- δ-WN (space group P-6m2), C substituting for N, 1 in 18: r2SCAN substitution energy -0.57 eV
- NbW3S8 (space group Pmm2), Te substituting for S (site 3 of 4), 1 in 16: MACE-MPA-0 (machine-learned potential) (remark: doubtful: it includes the strain energy of another functional's geometry) substitution energy 1.10 eV
- SnSiO4 (space group C2221), Al substituting for Sn, 1 in 4: PET-OMat-S (machine-learned potential) substitution energy -2.22 eV
- Heusler TiAlRu2 (space group Fm-3m), Fe substituting for Ru, 1 in 16: PBEsol substitution energy 0.59 eV
- ordered InSe$_{0.5}$S$_{0.5}$ (space group R3m), phosphorus substituting for sulfur ($\mathrm{P_{S}}$) (site 1 of 2), 1 in every 8 substituted: optB86b-vdW (remark: doubtful: it includes the strain energy of another functional's geometry) substitution energy 1.86 eV
- BaMg$_2$P$_2$ (space group P-3m1), copper substituting for magnesium ($\mathrm{Cu_{Mg}}$), 1 in every 12 substituted: r2SCAN substitution energy 2.38 eV
- costibite CoSbS (space group Pmn21), Bi substituting for Sb, 1 in 8: PBE (remark: doubtful: it includes the strain energy of another functional's geometry) substitution energy 0.49 eV
- ordered SnSSe$_{0.5}$Te$_{0.5}$ (space group P3m1), antimony substituting for tellurium ($\mathrm{Sb_{Te}}$), 1 in every 4, with -0.75% equibiaxial strain parallel to (0001) in the ordered crystal's frame: PBE+D3(BJ) substitution energy 0.08 eV
- WSiC2 (space group P3m1), P substituting for C (next to 4 Si), under -0.5% of biaxial strain in the (0001) plane (on the ordered crystal's own axes), 1 in 16: PET-OMat-S (machine-learned potential) substitution energy 1.08 eV
- ordered GaSe$_{0.75}$S$_{0.25}$ (space group P3m1), aluminum substituting for gallium ($\mathrm{Al_{Ga}}$) (site 1 of 4), 1 in every 16 substituted: PBE+D3(BJ) (remark: doubtful) substitution energy -0.42 eV
- Al$_2$InGa$_3$Sb$_6$ (space group P31m), silicon substituting for gallium ($\mathrm{Si_{Ga}}$), 1 in every 9 substituted: MACE-MPA-0 (machine-learned potential) substitution energy 0.99 eV
- Ti$_3$HfCN$_3$ (space group R3m), molybdenum substituting for titanium ($\mathrm{Mo_{Ti}}$) (site 1 of 3), +4.5% (0001) epitaxial strain, dopant fraction 1/12: r2SCAN (remark: doubtful: it includes the strain energy of another functional's geometry) substitution energy 2.85 eV